{"compound": "Zr4Tl2C2N", "space_group": "#166", "method": "r²SCAN", "mass per unit volume [g cm⁻³]": 9.11, "cohesive energy Ec [eV per atom]": 6.16, "DOS(EF) [per eV per atom]": 0.299}
{"compound": "AlSb", "space_group": "#223", "method": "r2SCAN+rVV10", "mass per unit volume [g cm⁻³]": 3.39, "E_hull (compound itself excluded from the hull) [meV/atom]": 225, "cohesive energy Ec [eV per atom]": 3.28, "lab value": "AlSb (F-43m): cohesive energy = 3.6 eV per atom; AlSb (zincblende, F-43m): density = 4.22 g/cm³"}
{"compound": "ThSiS4", "space_group": "#142", "method": "r²SCAN", "mass per unit volume [g cm⁻³]": 4.42, "E_hull (compound itself excluded from the hull) [meV/atom]": 11, "cohesive energy Ec [eV per atom]": 5.26}
{"compound": "HfZr3Sn4O12", "space_group": "#7", "method": "r²SCAN", "mass per unit volume [g cm⁻³]": 6.21, "E_hull (compound itself excluded from the hull) [meV/atom]": 38, "cohesive energy Ec [eV per atom]": 6.30}
{"compound": "Nb3AsS3", "space_group": "#176", "method": "r²SCAN", "mass per unit volume [g cm⁻³]": 5.26, "E_hull (compound itself excluded from the hull) [meV/atom]": 55, "cohesive energy Ec [eV per atom]": 5.56, "DOS(EF) [per eV per atom]": 0.32}
{"compound": "Ti4Al2C3", "space_group": "R-3m", "method": "r²SCAN", "mass per unit volume [g cm⁻³]": 4.16, "cohesive energy Ec [eV per atom]": 6.21, "DOS(EF) [per eV per atom]": 0.198}
{"compound": "Y11W12SbO48", "space_group": "#8", "method": "HSE", "mass per unit volume [g cm⁻³]": 7.23, "E_hull (compound itself excluded from the hull) [meV/atom]": 179}
{"compound": "TaNi2Se3", "space_group": "#11", "method": "r2SCAN+rVV10", "mass per unit volume [g cm⁻³]": 7.72, "E_hull (compound itself excluded from the hull) [meV/atom]": 14, "cohesive energy Ec [eV per atom]": 4.98, "DOS(EF) [per eV per atom]": 0.47}